Calculated properties

compound  system  theory  remark  thermochemical threshold energy at 0 K [eV]
gas-phase dissociative electron attachment e⁻ + Ru(allyl)Cl(CO)3 → Ru(allyl)(CO)3⁻ + Cl  -  PBE0-D3(BJ)//ωB97X-D3(BJ)  not checked against measurements  1.39
gas-phase ion-pair formation e⁻ + InMe(iBu) → In(iBu)⁺ + CH3⁻ + e⁻  -  PBE0-D3(BJ)//ωB97X-D3(BJ)  not checked against measurements  7.92
reaction POI(g) + e⁻ → PO⁻(g) + I(g)  -  CCSD(T)//ωB97X-D3(BJ)  not checked against measurements  1.19
gas-phase ion-pair formation e⁻ + AlF3(thf) → AlF3⁻ + THF⁺ + e⁻  thf: tetrahydrofuran  r2SCAN-D4//ωB97X-D3(BJ)  not checked against measurements  9.55